## hexagonal HfPdGa (space group #189)
GGA-PBEsol results
formation enthalpy: -0.75 eV/atom